With PET-MAD-S 1.6 (machine-learned potential), we obtain for SiSn (space group P63/mmc) an energy relative to the P-3m1 structure of 288.8 meV/atom. Calculations on BiSe (space group P21/c) with r2SCAN+D4 (remark: doubtful: it includes the strain energy of another functional's geometry) yield an energy relative to the P-3m1 structure of 149.8 meV/atom. With PET-OMAD-S (machine-learned potential), we obtain for TaTi (space group Pm-3m) an energy relative to the P-3m1 structure of -38.27 meV/atom. With r2SCAN, we obtain for Na2NiO2 (space group P21/m) (remark: doubtful: it includes the strain energy of another functional's geometry) an energy relative to the P-3m1 structure of -229.9 meV/atom.